First-principles data

formula	space group	functional	volume [Å³/atom]
Cu₂Pd₆B	Fm3̄m	MACE-MPA-0 (machine-learned potential)	14.1